PET-MAD-S 1.6 (machine-learned potential) run on BaLa2Se3 in No. 164 finished: isotropic shear modulus μ (Hill approximation) = 30.68 GPa, polycrystalline Young's modulus (Hill) = 79.01 GPa, c11 = 101.7 GPa, c12 = 36.05 GPa, c13 = 46.32 GPa, c33 = 97.50 GPa
PET-MAD-S 1.6+D3(BJ) (machine-learned potential) run on K5H4Br in Immm finished: isotropic shear modulus μ (Hill approximation) = 10.65 GPa, polycrystalline Young's modulus (Hill) = 25.96 GPa, Hill-averaged Poisson ratio = 0.219, longitudinal sound speed in the polycrystalline material = 4.032 km/s, transverse sound velocity vt of the polycrystalline aggregate = 2.418 km/s, Debye temperature from elastic wave velocities = 270.6 K
PBEsol run on Hg3STe2 in Imm2 finished: ΔEf = -0.15 eV per atom
SevenNet-l3i5 (machine-learned potential) run on Au2Ga2Te3Se in No. 5, biaxially strained by -2.4% in the (001) plane finished: strain energy Es = 5.161 meV per atom, average in-plane stress (σxx + σyy)/2 (tensile > 0) = -1.147 GPa
PBEsol run on Zn5MgS6 in C2/m (remark: doubtful) finished: orientationally averaged effective hole mass (harmonic average) = 0.505 m_0
r²SCAN run on CaIrRuGe2 in No. 119, keeping the CaCoRuGe2 lattice (remark: without LO-TO splitting) finished: highest Γ-point phonon frequency = 292 cm-1
r²SCAN run on Ca2La4Pd5Pt in No. 139 finished: N(E) within ~0.4 eV of EF = 0.556 states/eV per atom, maximum phonon frequency at Γ (simulation cell) = 192.1 cm-1, ΔH_mix relative to CaLa2Pd3 (P4/mmm) and CaLa2Pt3 (P4/mmm) = -6.397 meV per atom
TASK run on Na3InI2Cl4 in No. 2, biaxially strained by +1% in the (001) plane finished: theoretical Eg = 3.36 eV
MACE-MPA-0 (machine-learned potential) run on Ti3TaN in No. 221 finished: cell volume per atom = 14.6 Å³/atom
PBEsol run on LaHSe2 in No. 11 finished: theoretical Eg = 1.85 eV
r2SCAN+D3(BJ)-ATM run on vanadyl molybdate in No. 85 finished: ΔEf = -2.33 eV per atom
PET-OMAD-S+D3(BJ) (machine-learned potential) run on ZnAlSbTe in R3m finished: c44 = 23.62 GPa, Hill-averaged Poisson ratio = 0.290, longitudinal sound speed in the polycrystalline material = 4.171 km/s, transverse sound velocity vt of the polycrystalline aggregate = 2.269 km/s, Debye temperature from elastic wave velocities = 249.4 K